Calculated properties

MACE-MPA-0 (machine-learned potential) gives monoclinic ordered Mg$_{0.5}$Zn$_{0.5}$SiO$_{3}$ (space group C2/c, No. 15) a shear modulus (Hill average) of 60.52 GPa, a Young's modulus (Hill average) of 149.2 GPa, a highest zone-centre vibration of the computed cell of 1033 cm⁻¹, a Poisson's ratio (Hill average) of 0.232, a longitudinal speed of sound in a polycrystal of 7.036 km/s and a transverse speed of sound in a polycrystal of 4.155 km/s. HSE06@PBE predicts that a (10$\bar{1}$0)-oriented 4H-SiC surface (space group P6$_{3}$mc, No. 186) (8.0 Å layer with hydrogen surface passivation) has a calculated band gap of 3.77 eV. In the lab, bulk SiC (4H, P63mc) shows a band gap of 3.3 eV (approximate). r2SCAN gives trigonal Fe$_{8}$WMo$_{2}$Ti (space group P3m1, No. 156) (remark: doubtful: it includes the strain energy of another functional's geometry) an energy of mixing from TiMo3Fe8 and TiW3Fe8 in the P3m1 structure of -0.377 meV/atom. PBE+D3(BJ) gives a (100)-oriented orthorhombic Si$_{2}$CGe surface (space group Pmn2$_{1}$, No. 31) (9.9 Å thick film) an electron affinity of 4.37 eV.